crystal & functional & remark & result \\
\hline
monolayer MoS2 under 3% of biaxial tension & HSE06+D3(BJ)//r²SCAN+rVV10 & a thin slab's edges, which may be those of its other face & valence band maximum relative to the vacuum level -6.21 eV; conduction band minimum relative to the vacuum level -4.76 eV \\
GaN(0001), with H on three in four of the top Ga atoms & r²SCAN+rVV10 & the slab has an unscreened polarization field; a thin slab's edges, which may be those of its other face & valence band maximum relative to the vacuum level -7.09 eV; conduction band minimum relative to the vacuum level -4.49 eV \\
Si(111), with one H on each top Si atom & HSE06+D3(BJ)//r²SCAN+rVV10 & a thin slab's edges, which may be those of its other face & valence band maximum relative to the vacuum level -5.15 eV; conduction band minimum relative to the vacuum level -3.44 eV \\
α-cristobalite SiO2(101) with 2.4 OSiMe3 and 2.4 OH per nm² & r²SCAN+rVV10 & one of several forms of this termination; a thin slab's edges, which may be those of its other face & valence band maximum relative to the vacuum level -6.86 eV \\
Ge(111), with one H on each top Ge atom & r²SCAN+rVV10 & a thin slab's edges, which may be those of its other face & valence band maximum relative to the vacuum level -4.54 eV; conduction band minimum relative to the vacuum level -3.74 eV \\
chlorinated monoclinic HfO2(-111), with 2.3 terminal Cl and 6.9 bridging Cl per nm² & r²SCAN+rVV10 & a thin slab's edges, which may be those of its other face & valence band maximum relative to the vacuum level -7.85 eV; conduction band minimum relative to the vacuum level -4.40 eV \\
hydroxylated α-Al2O3(0001), with 15.3 bridging OH per nm² & r²SCAN+rVV10 & a thin slab's edges, which may be those of its other face & valence band maximum relative to the vacuum level -5.56 eV \\
free-standing monolayer WSe2 (2H) under 2% biaxial tension & r²SCAN+rVV10 & such values missed their lab check & valence band maximum relative to the vacuum level -5.44 eV \\